Calculations on ThBeB3 (P4/mbm) with r²SCAN yield a 300 K resistivity of 8-nm-wide square nanowires calculated with the r²SCAN functional of 40.1 uOhm cm.

Calculations on Ag6TlSe (Cmcm) with r²SCAN yield a 300 K resistivity of 8-nm-wide square nanowires calculated with the r²SCAN functional of 22.8 uOhm cm.

With r²SCAN, we obtain for trigonal B8 Hf3 Sn1 Ti2 (#156) a 300 K resistivity of 8-nm-wide square nanowires calculated with the r²SCAN functional of 26.1 uOhm cm.

Calculations on cubic Ag1 Dy1 Mg1 Pd1 (#216) with r²SCAN yield a 300 K resistivity of 8-nm-wide square nanowires calculated with the r²SCAN functional of 29.6 uOhm cm.

With r²SCAN, we obtain for rhombohedral Ag2 Li2 Pt1 (#166) a 300 K resistivity of 8-nm-wide square nanowires calculated with the r²SCAN functional of 7.2 uOhm cm.

Calculations on tetragonal Cu1 Nb2 Ti1 (#129) with r²SCAN yield a 300 K resistivity of 8-nm-wide square nanowires calculated with the r²SCAN functional of 42.6 uOhm cm.

Calculations on cubic Au1 Na2 (#225) with r²SCAN yield a 300 K resistivity of 8-nm-wide square nanowires calculated with the r²SCAN functional of 65.0 uOhm cm.

With r²SCAN, we obtain for trigonal Mg7 N2 Sc3 (#164) a 300 K resistivity of 8-nm-wide square nanowires calculated with the r²SCAN functional of 21.6 uOhm cm and a density × phonon-limited electrical resistivity at 300 K of 36.0 μΩ cm g/cm³.

With r²SCAN, we obtain for trigonal Ag2 K1 Sb2 Sr1 (#164) a 300 K resistivity of 8-nm-wide square nanowires calculated with the r²SCAN functional of 26.1 uOhm cm.

With r²SCAN, we obtain for rhombohedral Al2 C3 Ti5 (#166) a 300 K resistivity of 8-nm-wide square nanowires calculated with the r²SCAN functional of 20.0 uOhm cm.

Calculations on monoclinic Mg1 N6 Ti5 (#12) with r²SCAN yield a 300 K resistivity of 8-nm-wide square nanowires calculated with the r²SCAN functional of 34.4 uOhm cm.

Calculations on tetragonal Al9 Ni1 (#123) with r²SCAN yield a 300 K resistivity of 8-nm-wide square nanowires calculated with the r²SCAN functional of 9.4 uOhm cm.